Simulation summary

compound	case	theory	remark	solution energy (taking up rock-salt CaO and giving off monoclinic HfO2) [eV per Ca]	absolute difference in vacuum-level step between the doped and undoped films [eV]
a free-standing (-111) film of 6 cation layers cut from monoclinic (P21/c) HfO2	bare, doped with 1 Ca for Hf and 1 O vacancy per 44 Å² cell, dopants in the middle layers	LDA on r²SCAN+rVV10 geometries	not checked against measurements	1.643	0.13